{"formula": "TiSi", "sg": "Pnma", "case": "free-standing 0.54 nm thick (010) film, 3 atomic layers", "xc": "RPBE on rescaled r2SCAN geometries", "remark": "this method missed its lab check on elements' work functions", "work function [eV]": 3.96}
{"formula": "O at the Σ13 (431)[-111] symmetric tilt grain boundary in bcc Mo", "case": "interstitial, 0.99 solute atoms per nm²", "xc": "LAK + Landauer transport", "remark": "the same calculation in r2SCAN missed its lab check on pure metals' clean boundaries; may not be converged", "Δγ_GB (specific resistance change from the clean GB) [fΩ m²]": 0.009, "resistance-area product [fΩ m²]": 0.871, "mean reflection coefficient for electrons [%]": 49.8, "areal Landauer conductance [×10¹⁵ S/m²]": 0.5719}
{"formula": "cyclo[CH(SiCl3)CHCHCHCH]* dissociation to (Cp)* and SiCl3* over the Si-terminated hexagonal MoSi2(10-11) surface", "xc": "harmonic transition-state theory on rev-vdW-DF2", "remark": "this method missed its lab check on barriers", "log10(k_f/s⁻¹) at 200 °C": -5.4, "log10(k_f/s⁻¹) at 300 °C": -2.0, "log10(k_f/s⁻¹) at 400 °C": 0.4, "log10(k_rev/s⁻¹) at 300 °C, per site at unit coverages": -1.0, "log10 γ at 300 °C, γ = reaction probability per gas-surface collision": -9.1}
{"formula": "monoclinic HfO2(001) on amorphous SiO2", "case": "added Hf atom (bonded to 6 O at 1.92 to 2.23 Å; 1.1 Å into the amorphous SiO2 from the interface) at interstitial Hf (charge -2; 1.1 Å into the amorphous SiO2 from the interface) in a stack", "xc": "HSE06", "remark": "one small model of the interface; includes a wider rearrangement of the stack; atoms move off their sites", "hafnium partial atomic charge (IAO scheme, ground state) [e]": 1.56}
{"formula": "thermal ALD of TiAl on the Al-terminated (110) face of γ-TiAl with Ti(C6H6)2 in the first half-cycle and Al(C2H5)3 in the second", "case": "doses: 10 Pa for 2 s then 100 Pa for 10 s, with 5 s purges", "xc": "a mean-field microkinetic model on r2SCAN+rVV10//rev-vdW-DF2 (worse than guessing on published processes)", "remark": "this model missed its lab check; the model has no sink for the precursor's carbon, so any that stays limits growth; saturation is unsure, as dense layers rebuild the surface; the slab's lower magnetic state isn't used; no growth of TiAl, with solid TiC favoured; that may be false, as this functional puts deposition too far uphill; not yet steady", "net Al atom uptake per ALD cycle at 200 °C [atoms/nm²]": 0.020, "net Ti atom uptake per ALD cycle at 200 °C [atoms/nm²]": 0.00, "net Al atom uptake per ALD cycle at 400 °C [atoms/nm²]": 0.00, "net Ti atom uptake per ALD cycle at 400 °C [atoms/nm²]": 0.00}
{"formula": "LuAu3", "sg": "No. 59", "case": "crystal structure from r2SCAN, cell edges a, c, b in order of increasing length", "xc": "HSE06", "G/A (ballistic) across (001) [×10¹⁵ S/m²]": 0.408, "G/A (ballistic) across (100) [×10¹⁵ S/m²]": 0.568, "G/A (ballistic) across (010) [×10¹⁵ S/m²]": 0.596, "G/A (ballistic) across (110) [×10¹⁵ S/m²]": 0.564, "G/A (ballistic) across (101) [×10¹⁵ S/m²]": 0.521, "G/A (ballistic) across (011) [×10¹⁵ S/m²]": 0.532}
{"formula": "reaction MoF6* + H* → MoF5* + HF* on Si-terminated Mo3Si(110)", "xc": "optB88-vdW//rev-vdW-DF2", "remark": "the same calculation in rev-vdW-DF2 missed its lab check", "transition-state energy relative to the separately adsorbed reactants [eV]": 1.58}
{"formula": "SiClBr2I⁺ → SiBr2I⁺ + Cl (gas phase)", "xc": "ωB97M-V//ωB97X-D3(BJ)", "remark": "not checked against measurements", "ΔE_diss(0 K) [eV]": 2.19}
{"formula": "bare Ru(0001) slab", "case": "dicarbonyl(cyclopentadienyl)(ethyl)ruthenium adsorbed on a full inhibitor layer of bis(dimethylamino)dimethylsilane (bound by SiMe2(NMe2)2 → SiC6H17N2* + ½ H2; 1.9 per nm²), less one molecule per cell,, cell footprint 1.57 nm², gas pressure set to 10 Pa", "xc": "transition-state theory on r2SCAN+rVV10", "remark": "not checked against measurements; with estimated vibrations", "log10 of the equilibrium fractional coverage by the intact molecule at 250 °C, ignoring reactions": 0.0}
{"formula": "otherwise H-covered Si(001)-2×1", "case": "reaction Cl* + H* → HCl(g) (recombinative desorption; both atoms leave one Si atom) with both atoms from the first of two neighbouring top atoms that aren't dimerised (SiH-Cl and SiH-H), 2.36 nm² cell", "xc": "r2SCAN+rVV10", "remark": "this method missed its lab check on barriers", "forward activation energy [eV]": 2.68, "E_a,rev (from adsorbed products) [eV]": 0.50}
{"formula": "C2H4 adsorbed on Co(0001)", "xc": "detailed balance with unit sticking on optB88-vdW//rev-vdW-DF2", "remark": "the same calculation in rev-vdW-DF2 missed its lab check on binding energies", "log10 of the thermal desorption rate constant k_des in s⁻¹ at 200 °C": 5.7, "log10 of the thermal desorption rate constant k_des in s⁻¹ at 300 °C": 7.6, "log10 of the thermal desorption rate constant k_des in s⁻¹ at 400 °C": 8.9}
{"formula": "polar orthorhombic (Pca21) HfO2 with Gd on 6.25% of the cation sites, Ce on 3.12% of the cation sites and compensating vacancies on 1.56% of the O sites", "case": "stress-free, one quasi-random Hf29Gd2CeO63 cell, single domain, axis 1 the long one and 3 along the polarization as counted from fluorite", "xc": "HSE06", "remark": "not checked against measurements", "piezoelectric stress constant e33 [C/m2]": -1.22, "piezoelectric stress constant e31 [C/m2]": -1.60, "piezoelectric stress constant e32 [C/m2]": -1.36, "piezoelectric stress constant e15 [C/m2]": -0.23, "piezoelectric stress constant e24 [C/m2]": 0.53}
{"formula": "aniline adsorbed on bare C54-TiSi2(001)", "case": "molecular adsorption, coverage 0.64 nm⁻²", "xc": "rev-vdW-DF2", "remark": "not checked against measurements; the thin slab distorts; the surface is metastable, as it has a lower form; a bond of the surface opens", "E_slab+ads − E_slab − E_ads,free [eV]": -1.62}
{"formula": "cyclo[CCCH2CH2CHCHCHCH2]* on Al/Ir-terminated IrAl(110)", "xc": "optB88-vdW//rev-vdW-DF2", "remark": "the same calculation in rev-vdW-DF2 missed its lab check", "formation energy w.r.t. CH4(g) + H2(g) [eV]": 7.45}
{"formula": "gas-phase ion-pair formation e⁻ + Te(iPr)2 → Te(iPr)⁻ + iPr⁺ + e⁻", "xc": "CCSD(T)//ωB97X-D3(BJ)", "remark": "not checked against measurements", "thermochemical threshold at 0 K [eV]": 7.73}
{"formula": "the reaction C2H4* → 2 CH2* on Pt(111)", "xc": "r2SCAN+rVV10//rev-vdW-DF2", "remark": "the same calculation in rev-vdW-DF2 missed its lab check", "transition-state energy relative to the adsorbed reactant [eV]": 1.99, "transition-state level on the energy profile, with the gas-phase reactant as zero [eV]": 0.23}
{"formula": "a free-standing (10-10) film of 6 cation layers cut from wurtzite (P63mc) ZnO", "case": "2×1 cell, with 1 × (O added as a peroxide) on each face per 34 Å² cell", "xc": "one-shot HSE06 on r2SCAN+rVV10 orbitals and geometries", "remark": "this method missed its lab check; the k-mesh can miss a band edge", "mean bulk-based ionization potential (IP) of the top and bottom surfaces [eV]": 8.27}
{"formula": "amorphous In-Zn-O with In:Zn = 1:3", "case": "O atom (bonded to 1 In and 3 Zn at 1.97 to 2.22 Å), melt-quench model no. 1, without defects", "xc": "HSE06 on r2SCAN geometries", "remark": "such values missed their lab check; a learned potential made the glass", "¹⁷O quadrupolar coupling constant C_Q [MHz]": 2.72}
{"formula": "zinc-blende InAs", "sg": "F-43m", "case": "interstitial H, charge +1, no free-carrier scattering, 1e20 defects/cm³", "xc": "HSE06 (partly with r2SCAN force constants) + T-matrix and Boltzmann transport", "remark": "the same calculation in r2SCAN missed its lab check on dopants that give free carriers; the defect's scattering is probably a little low; rough, as an atom is too loosely held to be harmonic", "lattice thermal conductivity at 300 K with defect scattering from force-constant changes only (defect mass neglected) [W/(m·K)]": 13.6}
{"formula": "the reaction CH2CHCO* + O* → CH2CCO* + OH* on Rh(111)", "xc": "rev-vdW-DF2", "breaking C-H bond distance at the TS [Å]": 1.42, "d_TS(H-O), forming bond [Å]": 1.27, "imaginary frequency of the transition state (magnitude, rigid slab) [cm^-1]": 1613, "net Bader charge on the adsorbate in the activated complex [e]": -0.86, "change in forward activation energy on including zero-point energy [eV]": -0.17}
{"formula": "dissociation of adsorbed TiNCl into adsorbed TiCl and adsorbed N on the N/Ti-terminated (100) surface of TiN", "xc": "harmonic transition-state theory on RPBE//rev-vdW-DF2", "log10(k_f/s⁻¹) at 200 °C": -22.1, "log10(k_f/s⁻¹) at 300 °C": -16.0, "log10(k_f/s⁻¹) at 400 °C": -11.7, "log10(k_rev/s⁻¹) at 300 °C, per site at unit coverages": 11.2}
{"formula": "amorphous InGaZnO4 with a low mass density of 5.53 g cm⁻³", "case": "O atom (bonded to 1 Ga and 2 Zn; 2.73 Å from the defect) at interstitial H (charge -1; as H on metal; nearest metals Zn at 1.7 Å, Zn at 1.7 Å, Ga at 3.3 Å, Zn at 3.5 Å and In at 3.7 Å)", "xc": "LAK on r2SCAN geometries", "remark": "such values missed their lab check; a learned potential made the glass; usually not the lowest form at this charge", "¹⁷O quadrupolar coupling constant C_Q [MHz]": 5.32}
{"formula": "Ba2MgIr4Ge4", "sg": "No. 63", "case": "r2SCAN-optimized geometry with lattice parameters b < a < c", "xc": "r2SCAN", "average Fermi velocity [×10⁵ m/s]": 3.40}
{"formula": "monoclinic zirconia", "sg": "No. 14", "case": "Ge dopant on a Zr site, charge state +1, total spin 1/2, approximate point group C1", "xc": "DD-PBE0 on HSE06 geometries", "total spin population on the Ge atoms [electrons]": 0.00, "total spin population on the O atoms [electrons]": 1.04, "total spin population on the Zr atoms [electrons]": -0.04}
{"formula": "YCu2Si2", "sg": "No. 139", "xc": "RPBE + Boltzmann transport", "remark": "the same calculation in r2SCAN missed its lab check", "phonon-limited electrical resistivity along a at 673 K [micro-ohm cm]": 25.7, "ρ_ph along the c axis at 673 K [micro-ohm cm]": 25.8, "phonon-limited electrical resistivity at 673 K, averaged over directions [micro-ohm cm]": 25.7}
{"formula": "OH-terminated amorphous Al2O3 (7.2 OH nm⁻²)", "case": "O atom (bonded to Mo) of intact adsorbed MoOCl4, at a coverage of 0.90/nm²", "xc": "r2SCAN ΔSCF on r2SCAN+rVV10 geometries", "remark": "not checked against measurements; one small patch, and a learned potential made the glass; the surface is metastable, as it has a lower form", "initial-state component of the O 1s binding energy shift with respect to O bound to Mo in gaseous MoOCl4 [eV]": -0.99}
{"formula": "hydroxylated α-cristobalite SiO2(101) (4.9 OH/nm², single silanols)", "case": "etch step (*O)3SiCl + H2O(g) → (*O)3Si(OH) + HCl(g) (H2O replacing Cl), cell area 1.63 nm²", "xc": "r2SCAN+rVV10", "Si-O distance at the transition state (a bond that the reaction forms) [Å]": 1.77, "Cl-H distance at the transition state (a bond that the reaction forms) [Å]": 2.05, "oxygen–hydrogen separation in the transition state for the bond that breaks [Å]": 0.99, "silicon–chlorine separation in the transition state for the bond that breaks [Å]": 2.52}
{"formula": "amorphous In-Ga-Zn oxide (In:Ga:Zn = 1:1:4)", "case": "O atom (bonded to 4 Zn; 2.58 Å from the defect) at an O vacancy holding one H (charge -1; as H on metal; the missing O was bonded to 1 Ga and 2 Zn; nearest metals Zn at 1.6 Å, Zn at 1.7 Å, Zn at 2.1 Å, Zn at 2.2 Å and Zn at 3.3 Å)", "xc": "r2SCAN", "remark": "such values missed their lab check; a learned potential made the glass; it may ionize in a larger cell; metals trap two of the electrons, and in HSE06 such forms are almost never as stable as charge +1; includes a lasting rearrangement of the glass", "¹⁷O quadrupolar coupling constant C_Q [MHz]": -2.56, "electric field gradient asymmetry parameter": 0.52}
{"formula": "La in place of Hf at the 180° domain wall on (110) in polar orthorhombic (Pca21) Hf0.5Zr0.5O2", "case": "with the tetragonal pattern reversed and the polar layers in register, cations ordered in planes that alternate along c, charge -1, defect at (0, 0, 0) of the non-polar parent's cell, one defect per 74 Å² of wall, wall moving with oxygen crossing the cation plane", "xc": "r2SCAN+rVV10", "remark": "not checked against measurements; depends on the cell's width", "pristine-wall migration barrier for the same area of wall [eV]": 0.245}
{"formula": "w-AlN(0001) capacitor (Cr(110) electrodes, shorted, V = 0)", "case": "MFM stack with abrupt interfaces, single-domain FE of 8 cation layers, BCC chromium strained to the FE lattice", "xc": "r2SCAN+rVV10", "remark": "not checked against measurements", "principal strain ε_min of the electrode constrained to the film lattice (negative if compressive) [%]": -3.5, "major principal strain imposed on the electrode to fit the film (positive in tension) [%]": 2.3}
{"formula": "short-circuited Ru(0001)/Hf0.5Zr0.5O2(111)/Ru(0001) capacitor with a polar Pca2_1 film", "case": "6 cation planes thick, ordered alloy, hcp Ru strained to fit the film, abrupt single-domain model, polarization counted from cubic fluorite, with 1 O removed for each outermost cation at its top interface, polarized away from the top interface, at the interface that the polarization points toward", "xc": "r2SCAN+rVV10", "remark": "not checked against measurements", "N_contacts/A for Hf(film)–Ru(electrode) [per nm²]": 13.3, "shortest Hf(film)–Ru(electrode) distance [Å]": 2.97, "average contact length d_avg from hafnium in the film to ruthenium in the electrode [Å]": 3.28}
{"formula": "bare (110) face of RuAl", "case": "surface Ru atom (bonded to 6 Al and 4 Ru, and to Cl and W of the adsorbate; 0.2 Å above the adsorbate-free surface's top heavy atom; one of 2 alike) beside intact adsorbed WOCl4, at a coverage of 1.00/nm²", "xc": "PBEsol ΔSCF on r2SCAN+rVV10 geometries", "remark": "its lab check passed, but had no case like this; its calibration, in a metal, may not carry over; at best metastable, as a reacted form is lower", "E_B(Ru 3d5/2) (E_F = 0, calibrated to one experimental line) [eV]": 278.95}